Calculated properties

According to r2SCAN, rhombohedral ordered Si0.5Ge0.5 [No. 160] ((11-20) plane strained biaxially by -0.5%) has a hole effective mass (harmonic mean over directions) of 0.148 m_0.